Simulation summary

We ran r2SCAN on dibarium trisilicate (P2_1/c) and found that its max. polar LO freq. is 1162 cm^-1.
We ran r²SCAN and r²SCAN+rVV10 on Ca3AsBr3 (Pm-3m) and found that its max. polar LO freq. is 259 cm^-1.
When As1 Cl1 Cu2 O4 (P2_1/m) is calculated with r²SCAN and HSE06, the max. polar LO freq. is 989 cm^-1.
We ran r²SCAN and r²SCAN+rVV10 on N1 Se2 (P1) and found that its max. polar LO freq. is 2392 cm^-1.
When Na4SnS4 (P-421c) is calculated with r2SCAN, the max. polar LO freq. is 369 cm^-1.
When Na3SiO3(OH)·H2O (P21/c) is calculated with r2SCAN, the max. polar LO freq. is 3219 cm^-1.
We ran r²SCAN+U and PBEsol+U on Ni1 O6 Rh1 Sr2 (I4/m) and found that its max. polar LO freq. is 656 cm^-1.
We ran r²SCAN and r²SCAN+rVV10 on Ag2 Se4 W1 (I-42m) and found that its max. polar LO freq. is 294 cm^-1.
When Bi1 O6 Y3 (R-3) is calculated with r2SCAN, the max. polar LO freq. is 595 cm^-1.
When B1 Co1 H2 O6 P1 (P3_121) is calculated with r²SCAN+U and HSE06, the max. polar LO freq. is 3719 cm^-1.
When LiInMo3O8 (P3m1) is calculated with r²SCAN+U, the max. polar LO freq. is 843 cm^-1.
We ran r2SCAN on huntite-type yttrium gallium borate and found that its max. polar LO freq. is 1442 cm^-1.
When Bi2 Hf3 Pd4 Sb2 (I-42m) is calculated with r2SCAN, the max. polar LO freq. is 197 cm^-1.
We ran r²SCAN+rVV10 and HSE06 on Bi1 F6 O2 (P-1) and found that its max. polar LO freq. is 1822 cm^-1.
When SrPo (Fm-3m) is calculated with r²SCAN and r²SCAN+rVV10, the max. polar LO freq. is 144 cm^-1.
We ran r²SCAN and r²SCAN+rVV10 on Bi2 Cl8 Hg3 S2 (C2/m) and found that its max. polar LO freq. is 355 cm^-1.
We ran r2SCAN on O8 Sn3 Zn2 (C2/m) and found that its max. polar LO freq. is 669 cm^-1.
We ran r2SCAN on Fe1 H8 Mg2 Na2 (Pbam) and found that its max. polar LO freq. is 1790 cm^-1.
When cubanite (CuFe2S3) is calculated with r²SCAN and HSE06, the max. polar LO freq. is 407 cm^-1.
We ran r2SCAN on Mo1 O5 Sr2 (P1) and found that its max. polar LO freq. is 899 cm^-1.
When Ca2 Ga1 Nb1 O6 (C2/m) is calculated with r2SCAN, the max. polar LO freq. is 788 cm^-1.
When Mg2InNbN4 (Pmn21) is calculated with r2SCAN, the max. polar LO freq. is 806 cm^-1.
When Ag2 Ca1 Ge1 S4 (I222) is calculated with r2SCAN, the max. polar LO freq. is 407 cm^-1.
When zinc silicate (Pbca) is calculated with r2SCAN, the max. polar LO freq. is 1005 cm^-1.
We ran r2SCAN on Ba2 In2 O6 Sr1 (I4/mmm) and found that its max. polar LO freq. is 635 cm^-1.
We ran r2SCAN on olivine-type NaTbGeO4 and found that its max. polar LO freq. is 854 cm^-1.
We ran r²SCAN and r²SCAN+rVV10 on Sn2SiS4 (P21/c) and found that its max. polar LO freq. is 561 cm^-1.
When cubic calcium fluoride is calculated with r2SCAN, the max. polar LO freq. is 475 cm^-1. In experiments on it, the zone-centre LO phonon is 473 cm⁻¹ (fluorite).
We ran r2SCAN on Ca2YVO6 (P21/c) and found that its max. polar LO freq. is 718 cm^-1.
We ran r2SCAN on Ga4B6O15 (R3) and found that its max. polar LO freq. is 1462 cm^-1.
When cesium nitrite (P3_121) is calculated with r2SCAN, the max. polar LO freq. is 1350 cm^-1.
When CuIrF6 (P-1) is calculated with PBEsol+U, the max. polar LO freq. is 642 cm^-1.